Task: estimate the DFT-r2SCAN result for LiO2Cl (space group C2/c).
Answer: shear sound speed (polycrystalline) 2.506 km/s and Debye temperature Θ_D from the average sound velocity 363.0 K

Task: estimate the PET-OMAD-S (machine-learned potential) result for Ca2Mg4Te3S3 (space group C2/m).
Answer: shear sound speed (polycrystalline) 2.613 km/s and Debye temperature Θ_D from the average sound velocity 301.2 K

Q: What does DFT-r2SCAN give for Nb2TaMo (space group Pmmm)?
A: The shear sound speed (polycrystalline) is 1.984 km/s and the Debye temperature Θ_D from the average sound velocity is 258.4 K.

Task: estimate the DFT-PBEsol result for Rb2Ag2ThO4 (space group C2/m).
Answer: shear sound speed (polycrystalline) 1.703 km/s and Debye temperature Θ_D from the average sound velocity 213.0 K

Task: estimate the DFT-PBEsol result for Sr4SeTe3 (space group Cmmm).
Answer: shear sound speed (polycrystalline) 2.184 km/s and Debye temperature Θ_D from the average sound velocity 221.7 K

Task: estimate the PET-OMat-S (machine-learned potential) result for Co4MnFe3 (space group Im-3m).
Answer: shear sound speed (polycrystalline) 3.264 km/s and Debye temperature Θ_D from the average sound velocity 478.7 K

Q: What does DFT-r2SCAN give for Gd3As2Bi (space group P-3m1)?
A: The shear sound speed (polycrystalline) is 2.307 km/s and the Debye temperature Θ_D from the average sound velocity is 251.9 K.

Task: estimate the PET-MAD-S 1.6 (machine-learned potential) result for Zr4SeS (space group C2/m).
Answer: shear sound speed (polycrystalline) 2.690 km/s and Debye temperature Θ_D from the average sound velocity 323.5 K

Q: What does MACE-MPA-0 (machine-learned potential) give for BeCdSn2SbAs3 (space group Cm)?
A: The shear sound speed (polycrystalline) is 1.927 km/s and the Debye temperature Θ_D from the average sound velocity is 214.2 K.

Q: What does PET-OMat-S (machine-learned potential) give for MnZn3O4 (space group P-43m)?
A: The shear sound speed (polycrystalline) is 2.668 km/s and the Debye temperature Θ_D from the average sound velocity is 382.6 K.

Task: estimate the HISS result for Cs2ZnSn (space group Cmcm).
Answer: shear sound speed (polycrystalline) 1.054 km/s and Debye temperature Θ_D from the average sound velocity 99.12 K

Task: estimate the DFT-PBEsol result for MgGaPO (space group Pca21).
Answer: shear sound speed (polycrystalline) 3.237 km/s and Debye temperature Θ_D from the average sound velocity 428.9 K

Q: What does PET-MAD-S 1.6 (machine-learned potential) give for Fr2RbK3H6 (space group Cm)?
A: The shear sound speed (polycrystalline) is 1.679 km/s and the Debye temperature Θ_D from the average sound velocity is 183.6 K.

Task: estimate the PET-MAD-S 1.6 (machine-learned potential) result for Cd3Al3Sb2AsSe3 (space group Cm).
Answer: shear sound speed (polycrystalline) 2.207 km/s and Debye temperature Θ_D from the average sound velocity 242.3 K

Q: What does DFT-PBEsol give for K4Pd2S3O3 (space group Cm)?
A: The shear sound speed (polycrystalline) is 2.060 km/s and the Debye temperature Θ_D from the average sound velocity is 257.1 K.

Q: What does DFT-PBEsol give for SnSi5C6 (space group P3m1)?
A: The shear sound speed (polycrystalline) is 6.187 km/s and the Debye temperature Θ_D from the average sound velocity is 907.5 K.